With GFN1-xTB (tight binding), we obtain for ordered Ge0.2Si0.8 (R3m) (+1.5% biaxial strain parallel to (0001)) an electron band mass of 0.35 m_e.
With r²SCAN, we obtain for HfZrSi2O8 (Immm) an electron band mass of 0.60 m_e.
Calculations on ordered Sc0.5Al0.5N (R-3m) (+3.6% biaxial strain parallel to (10-10)) with PBE (remark: doubtful) yield an electron band mass of 0.42 m_e.
With PBE, we obtain for ordered Sc0.25Al0.75N (P3m1) an electron band mass of 0.98 m_e.
Calculations on ordered ZnTe0.25Se0.75 (P-43m) with PBEsol yield an electron band mass of 0.09 m_e.
Calculations on SnGeS4 (P-3m1) (+3.38% shear strain between [11-20] and [0001]) with rev-vdW-DF2 (remark: doubtful) yield an electron band mass of 0.38 m_e.
Calculations on SnLi2CSiO7 (P21/m) with r²SCAN yield an electron band mass of 0.61 m_e.
Calculations on a sheet of MoWS3Se (uniaxial strain of -1.6% in the sheet plane, transverse to the shortest primitive vector) with GLLB-SC yield an electron band mass of 0.41 m_e.
With vdW-DF-C09, we obtain for ZnCdMgO3 (P21) (+3% biaxial strain parallel to (001)) an electron band mass of 0.20 m_e.
With PBE, we obtain for beta-Li3PO4 (Pmn21) (+2.4% axial strain in the [001] direction) an electron band mass of 0.61 m_e.
With PBEsol, we obtain for Ga6PAs5 (P3m1) an electron band mass of 0.04 m_e.
Calculations on ordered InP0.8As0.2 (I-4m2) (+0.75% biaxial strain parallel to (001)) with r²SCAN yield an electron band mass of 0.06 m_e.
With WC, we obtain for ilmenite-type SnMgO3 (-1.5% biaxial strain parallel to (0001), zero out-of-plane strain) an electron band mass of 0.28 m_e.
Calculations on elpasolite AlNaK2F6 (+2% biaxial strain parallel to (111), zero out-of-plane strain) with r²SCAN yield an electron band mass of 0.54 m_e.
With rVV10, we obtain for H4FeMnO4 (P2/m) (remark: not the ground state; doubtful: the gap is so narrow that the bands may be inverted) an electron band mass of 2.96 m_e.
Calculations on GaInO3 (Cm) (-0.8% axial strain in the [001] direction) with r²SCAN yield an electron band mass of 0.21 m_e.
With r2SCAN+D3(BJ)-ATM, we obtain for SnZrHf2O8 (R3m) an electron band mass of 1.52 m_e.
With PBEsol, we obtain for ordered Zr0.5Ti0.5O2 (Pc) (-1.2% biaxial strain parallel to (010)) an electron band mass of 1.78 m_e.
With LDA, we obtain for ordered InBr0.5I0.5 (Cm) (+2% biaxial strain parallel to (001)) (remark: doubtful: the k-points may have missed a band edge, or a crossing of bands) an electron band mass of 0.19 m_e.
With LDA, we obtain for TiZr2GeO8 (Cm) (+3% biaxial strain parallel to (100)) an electron band mass of 1.28 m_e.
With r2SCAN+rVV10, we obtain for anti-K2NiF4-type Sr4Sb2O an electron band mass of 0.24 m_e.
With PBEsol, we obtain for LiBS2 (P3m1) (+1% axial strain in the [0001] direction) an electron band mass of 0.39 m_e.
Calculations on MgSnO2 (P4mm) with LDA (VWN) yield an electron band mass of 0.51 m_e.
With LDA, we obtain for TiSi2O6 (C222) (remark: doubtful) an electron band mass of 3.07 m_e.